Computed values

amorphous InGaZnO4 (cooled at 270 K/ps), Ga atom (bonded to 5 O; to 4 O without the defect; 3.98 Å from the defect) at an O vacancy holding one H (charge -1; as H on metal; the missing O was bonded to 1 In and 3 Zn; nearest metals In at 1.6 Å, In at 1.8 Å, Zn at 2.0 Å, Zn at 3.6 Å and In at 3.9 Å)
functional: r2SCAN meta-GGA
remark: such values missed their lab check; a learned potential made the glass; metals trap two of the electrons, and in HSE06 such forms are almost never as stable as charge +1; includes a lasting rearrangement of the glass; the sign means little, as η is near 1
C_Q(⁷¹Ga): 19.5 MHz
asymmetry parameter η of the electric field gradient tensor: 0.90